First-principles data

The (11-20) surface of KLi2AsBr6 (R-3) (6.7 Å film) was studied in HSE06, where its electron affinity equals 3.67 eV.

a (100)-oriented ordered CdS0.2Te0.8 surface (I-4m2) (6.8 Å film) was studied in HSE06, where its electron affinity equals 3.75 eV.